DFT results

r²SCAN predicts that Hf4SiN3 in #194 has an a-axis lattice constant of 3.207 angstrom and a c lattice constant of 23.69 angstrom.

HSE predicts that SiS2 in #33 has an a-axis lattice constant of 5.895 angstrom, a lattice parameter b of 7.877 angstrom, a c lattice constant of 5.799 angstrom, a theoretical density of 2.275 g/cm3, a nearest-neighbor distance averaged over all atoms of 2.127 angstrom and a minimum nearest-neighbour distance of 2.126 angstrom. As measured, SiS2 (orthorhombic, Ibam) has a density of 2.04 g/cm³.

r²SCAN predicts that ZrCuGa in #62 has an a-axis lattice constant of 6.523 angstrom, a lattice parameter b of 4.149 angstrom and a c lattice constant of 7.248 angstrom.

r²SCAN predicts that Ti12In3Sn in #47 has an a-axis lattice constant of 5.231 angstrom, a lattice parameter b of 5.234 angstrom and a c lattice constant of 10.47 angstrom.

r²SCAN predicts that CaLa2Si2 in #127 has an a-axis lattice constant of 7.817 angstrom and a c lattice constant of 4.534 angstrom.

r²SCAN predicts that Si incorporated on the As sublattice in rocksalt InAs in #225 (12.5% Si) has an a-axis lattice constant of 5.680 angstrom and a relative change in volume per atom of -0.104 %.

r²SCAN gives Zn incorporated on the Mg sublattice (13-fold site) in Mg6RhAg in #12 (1 in 24) an a-axis lattice constant of 6.472 angstrom, a lattice parameter b of 6.501 angstrom, a c lattice constant of 7.896 angstrom, an average nearest-neighbor distance at the 13-coordinate dopant site of 2.984 angstrom and a relative change in volume per atom of -1.229 %.

r²SCAN predicts that Au incorporated on the Mg sublattice in MgTi2Sn in #123 (1 in 8) has an a-axis lattice constant of 4.153 angstrom, a c lattice constant of 4.298 angstrom, an average nearest-neighbor distance at the 12-coordinate dopant site of 2.951 angstrom and a relative change in volume per atom of -0.645 %.

r²SCAN gives I incorporated on the Te sublattice (site 1 of 3) in a sheet of Ta2Te3 (1 in 18) an a-axis lattice constant of 3.577 angstrom, a lattice parameter b of 10.38 angstrom, a thickness between the outermost atoms of 4.140 angstrom, an average nearest-neighbor distance at the 4-coordinate dopant site of 2.978 angstrom and a relative variation of the area per atom of 0.511 %.

r²SCAN gives BaAsF in Cmcm an a-axis lattice constant of 4.513 angstrom, a lattice parameter b of 14.75 angstrom, a c lattice constant of 4.331 angstrom, a theoretical density of 5.329 g/cm3, a nearest-neighbor distance averaged over all atoms of 2.599 angstrom and a minimum nearest-neighbour distance of 2.489 angstrom.

HSE gives TlAsP2Se6 in #4 an a-axis lattice constant of 6.852 angstrom, a lattice parameter b of 8.269 angstrom, a c lattice constant of 10.35 angstrom, a theoretical density of 4.626 g/cm3, a nearest-neighbor distance averaged over all atoms of 2.311 angstrom and a conventional unit cell angle β of 93.29 degrees.

GGA-PBEsol gives Ni incorporated on the Co sublattice (site 5 of 10) in Co5Cu2 in #156 (3.33% Ni) an a-axis lattice constant of 2.464 angstrom, a c lattice constant of 28.35 angstrom, an average nearest-neighbor distance at the 12-coordinate dopant site of 2.454 angstrom and a relative change in volume per atom of 0.023 %.